DFT results

Crystal, Space group, System, Theory, Surface formation energy [J m⁻²]
CaGa4, "I4/mmm, no. 139", "(1 0 0) facet, film thickness 10.8 Å", GGA-PBEsol, 0.75